Calculated properties

r2SCAN on r2SCAN+rVV10 geometries gives a surface Ti atom (bonded to 7 Si, and to Cl of the adsorbate; 0.1 Å above the adsorbate-free surface's top heavy atom) beside reacted AlMeCl2 (inserted into a surface bond) on clean C54-TiSi2(001) (0.64 nm⁻² coverage) (remark: the thin slab distorts; the surface is metastable, as it has a lower form; other products may be lower) a ground-state QTAIM charge of Ti of 1.31 e and a net Bader charge of the core-ionized titanium atom, core-hole charge included of 0.91 e. r2SCAN predicts that Re on Ti's site in rutile TiO2 in P42/mnm (charge +3, atom: Ti with 6 O at 1.88 to 2.10 Å, 3.7 Å from the defect) has a Ti Bader charge q (ground state) of 2.34 e and a defect-induced change in the Bader charge on titanium of 0.00 e.